Computed values

Formula, Case, Functional, Remark, Result
"ZrSi2 on Si(001), with segregated N", -, r²SCAN with HSE06 band edges, this method failed its lab check, Schottky barrier to the conduction band 0.41 eV; Schottky barrier to the valence band 0.71 eV
In in place of Si at the interface of MoSi2(001) on Si(110), 1.59×10¹⁴ per cm², HSE06, an idealized interface; the same calculation in r2SCAN failed its lab check, electron injection barrier at the contact 0.74 eV; hole Schottky barrier height 0.41 eV
interface between Ta5B6 and Si(110), -, r²SCAN with HSE06 band edges, this method failed its lab check, Schottky barrier to the conduction band 0.50 eV; Schottky barrier to the valence band 0.62 eV
GaN/a-Ca0.9Si0.1O1.1 interface, -, r²SCAN with hybrid band edges, a learned potential made the glass; this method failed a lab check: barrier for electrons, conduction band discontinuity (insulator minus the semiconductor) 1.478 eV
Ir on ZnTe(110), -, r²SCAN with HSE06 band edges, this method failed a lab check: a barrier's change between two contacts on one III–V crystal; this method failed a lab check: a barrier's change between two nitrides or other such compounds on Si or Ge, Schottky barrier to the conduction band 1.36 eV; Schottky barrier to the valence band 0.59 eV
GaN/a-Al0.8La0.2O1.29N0.14 interface, -, r²SCAN with hybrid band edges, a learned potential made the glass; this method failed a lab check: barrier for electrons, conduction band discontinuity (insulator minus the semiconductor) 2.163 eV
GaN/a-SiSnO4 interface, -, r²SCAN with hybrid band edges, a learned potential made the glass; this method failed a lab check: barrier for electrons, conduction band discontinuity (insulator minus the semiconductor) 0.363 eV
LaRh2(111) [Fd-3m]/Si2N2O(110) [Cmc21] contact, -, r²SCAN+rVV10 with HSE06 band edges, this method failed a lab check: a barrier's change between two metals on one substrate, Schottky barrier to the conduction band 2.87 eV; Schottky barrier to the valence band 3.78 eV
Mg(0001) in contact with ThO2(111) (fluorite structure), -, r²SCAN+rVV10 with HSE06 band edges, -, Schottky barrier to the conduction band 1.60 eV
Fd-3m LuIr2(100) on P4/nmm WO3(001), -, r²SCAN+rVV10 with HSE06 band edges, this method failed a lab check: a barrier's change between two metals on one substrate, Schottky barrier to the conduction band -0.78 eV; Schottky barrier to the valence band 2.45 eV
interface between Sr and BP(110), -, r²SCAN with HSE06 band edges, this method failed a lab check: a barrier's change between two contacts on one III–V crystal; this method failed a lab check: a barrier's change between two nitrides or other such compounds on Si or Ge, Schottky barrier to the conduction band 1.20 eV; Schottky barrier to the valence band 0.74 eV
P4/mbm Ta3B2(100) on P-4m2 AlInAs2(100) [zincblende (110)], -, r²SCAN+rVV10 with HSE06 band edges, this method failed a lab check: a barrier's change between two metals on one substrate, Schottky barrier to the conduction band 0.39 eV; Schottky barrier to the valence band 1.01 eV
interface between V3Rh and c-BN(110), -, r²SCAN with HSE06 band edges, this method failed its lab check, Schottky barrier to the conduction band 3.07 eV; Schottky barrier to the valence band 2.71 eV
interface between NbCr2 and 4H-SiC(0001), -, r²SCAN with HSE06 band edges, this method failed its lab check, Schottky barrier to the conduction band 1.42 eV; Schottky barrier to the valence band 1.71 eV
GaN/a-Lu0.6Sr0.4O0.79N0.34 interface, -, r²SCAN with hybrid band edges, a learned potential made the glass; this method failed a lab check: barrier for electrons, conduction band discontinuity (insulator minus the semiconductor) 0.67 eV
NiGe(001) [Pnma]/NiSi3P4(100) [I-42m] contact, -, r²SCAN+rVV10 with HSE06 band edges, this method failed a lab check: a barrier's change between two metals on one substrate, Schottky barrier to the conduction band 0.61 eV; Schottky barrier to the valence band 0.31 eV
YIr2(110) [Fd-3m]/YNiBi(110) [F-43m] contact, -, r²SCAN+rVV10 with HSE06 band edges, this method failed a lab check: a barrier's change between two metals on one substrate, Schottky barrier to the conduction band 0.29 eV; Schottky barrier to the valence band -0.08 eV
monolayer MoTe2 on a Ga(010) electrode, -, r²SCAN+rVV10 with HSE06 band edges, "this method failed a lab check: a barrier's change between two contacts, against spectra", Schottky barrier to the conduction band 0.494 eV; Schottky barrier to the valence band 0.882 eV
monolayer α-In2Se3 (octahedral In down) on a NbS2 electrode, -, r²SCAN+rVV10 with HSE06 band edges, "this method failed a lab check: a barrier's change between two contacts, against spectra", Schottky barrier to the conduction band 0.742 eV; Schottky barrier to the valence band 0.796 eV
Tl(0001) in contact with YF3(111) (β-YF3 structure), -, r²SCAN+rVV10 with HSE06 band edges, -, Schottky barrier to the conduction band 3.62 eV
interface between Sc5Sn3 and α-Ga2O3(0001), -, r²SCAN with HSE06 band edges, this method failed its lab check, Schottky barrier to the conduction band 0.15 eV; Schottky barrier to the valence band 4.47 eV
Fm-3m NiSi2(111) on P-3m1 SnSe2(0001), -, r²SCAN+rVV10 with HSE06 band edges, this method failed a lab check: a barrier's change between two metals on one substrate, Schottky barrier to the conduction band 0.08 eV; Schottky barrier to the valence band 1.19 eV
InGaAs2/a-Tm0.6Al0.4O0.91N0.39 interface, -, r²SCAN with hybrid band edges, a learned potential made the glass; this method failed its lab check; 4f levels left out, conduction band discontinuity (insulator minus the semiconductor) 2.211 eV; valence band discontinuity (barrier for holes from the semiconductor into the insulator) 1.447 eV
substitutional Ga on the Ge site at the NiGe(212)/Ge(001) interface, 1.55×10¹⁴ per cm², HSE06, an idealized interface; the same calculation in r2SCAN failed its lab check, electron injection barrier at the contact 0.63 eV; hole Schottky barrier height 0.11 eV
Mo(110) [Im-3m]/RuAl2(001) [Fddd] contact, -, r²SCAN+rVV10 with HSE06 band edges, this method failed a lab check: a barrier's change between two metals on one substrate, Schottky barrier to the conduction band 0.74 eV; Schottky barrier to the valence band -0.14 eV
interface between Ti5Si3 and AlN(000-1), -, r²SCAN with HSE06 band edges, this method failed its lab check, Schottky barrier to the conduction band 2.31 eV; Schottky barrier to the valence band 3.30 eV
Sb(0001) in contact with Ga2O3(01−12) (corundum structure), -, r²SCAN+rVV10 with HSE06 band edges, -, Schottky barrier to the conduction band 1.79 eV
TaO2(100) [P42/mnm]/CuRhO2(11-20) [R-3m] contact, -, r²SCAN+rVV10 with HSE06 band edges, this method failed a lab check: a barrier's change between two metals on one substrate, Schottky barrier to the conduction band 0.54 eV; Schottky barrier to the valence band 1.76 eV
HfGe2(010) [Cmcm]/La2TiO5(001) [Pnma] contact, -, r²SCAN+rVV10 with HSE06 band edges, this method failed a lab check: a barrier's change between two metals on one substrate, Schottky barrier to the conduction band 0.95 eV; Schottky barrier to the valence band 4.14 eV
amorphous Hf1O1.71N0.19 on Si, -, r²SCAN with hybrid band edges, a learned potential made the glass; this method failed its lab check, conduction band discontinuity (insulator minus the semiconductor) 1.387 eV; valence band discontinuity (barrier for holes from the semiconductor into the insulator) 2.792 eV
O as an interstitial at the interface of NiSi2(110) on Si(110), 1.59×10¹⁴ per cm², r2SCAN, an idealized interface; this method failed its lab check, electron injection barrier at the contact 0.29 eV; hole Schottky barrier height 0.49 eV
Li(100) [Im-3m]/MgF2(100) [P42/mnm] contact, -, r²SCAN+rVV10 with HSE06 band edges, this method failed a lab check: a barrier's change between two metals on one substrate, Schottky barrier to the conduction band 1.26 eV; Schottky barrier to the valence band 8.37 eV